DFT results

## bare Cu(111) versus hydroxylated monoclinic ZrO2(-111), with 4.5 bridging OH per nm², initial uptake of HfCl4 after the inhibitor acetylacetone (enol) (100 Pa; a layer with a one-molecule gap in each cell wherever it stays), precursor at 10 Pa
transition-state theory on rev-vdW-DF2//r2SCAN+rVV10 (no better than guessing on published processes) results
remark: this method missed its lab check on sticking probabilities; first steps on ideal surfaces, not a film's selectivity; the limits are for a further step that takes 1 s or no time; this approach missed its lab check on selectivity; uptake on Cu(111) may be too high; uptake on ZrO2 may be too high
lower estimate of log10 of the relative uptake rate, Cu(111) vs. ZrO2, at T = 150 °C: -8.8
lower estimate of log10 of the relative uptake rate, Cu(111) vs. ZrO2, at T = 250 °C: -10.2
lower estimate of log10 of the relative uptake rate, Cu(111) vs. ZrO2, at T = 350 °C: -11.1
upper limit of log10 of the uptake rate on Cu(111) over that on ZrO2 at 150 °C: 0.0
upper limit of log10 of the uptake rate on Cu(111) over that on ZrO2 at 250 °C: 0.0
upper limit of log10 of the uptake rate on Cu(111) over that on ZrO2 at 350 °C: -0.1